Simulation summary

Compound, Space group, Functional, Result
Mg4GeSi, Cmmm, DFT (r2SCAN), formation energy -0.06 eV/atom
Sr2TiSiN4, Pca21, DFT (r2SCAN), net magnetic moment 0.00 μB/atom